With HSE06 (partly with r2SCAN force constants) + T-matrix and Boltzmann transport, we obtain for oxygen vacancies in corundum (alumina) (charge +2, no free-carrier scattering, averaged over directions) (remark: the same calculation in r2SCAN missed its lab check on dopants that give free carriers; the defect's scattering is probably a little low; a lower structure may have been missed; this charge state may not be the stable one) a critical defect density n_c for a 10% loss of lattice thermal conductivity (LTC) at room temperature of 5.2e+19 per cm³ and a critical defect density n_c for a 50% loss of lattice thermal conductivity (LTC) at room temperature of 7.7e+20 per cm³.
With r2SCAN, we obtain for V_O near the orthorhombic Hf0.5Zr0.5O2(100)/amorphous SiO2 interface (5.7 Å into the orthorhombic Hf0.5Zr0.5O2 from interface 2, at a site bonded to 2 Hf + 1 Zr) (remark: one site in one model; a nearby site is lower; a lower state of another sort isn't counted; the same calculation in HSE06 missed its lab check) a defect effective U parameter centered on charge state 0 of 0.96 eV.
With r2SCAN+rVV10, we obtain for a C atom (in C2H6Al; bonded to 3 H and Al, and to Hf of the surface) of reacted AlMe3 (split into C2H6Al (on Hf and O) and CH3 (on Hf)) on bare monoclinic HfO2(001) (coverage 0.95 per nm²) (remark: the surface is metastable, as it has a lower form; other products may be lower) a smallest bond length d(C–H) of 1.09 Å, a maximum C–H bond length of 1.10 Å, a bond length d(C-Al) of 2.06 Å, a carbon–hafnium bond distance to the surface of 2.48 Å and a height relative to the topmost heavy atom of the surface before adsorption of 1.6 Å.
With ωB97M-V//r2SCAN+rVV10, we obtain for the etch reaction NiCl2(s) + 2 H2O(g) → Ni(OH)2(g) + 2 HCl(g) of bulk crystalline NiCl2 (space group R-3m) (remark: only r2SCAN+rVV10 has a lab check's verdict) an overall ΔE per removed atom of 4.33 eV.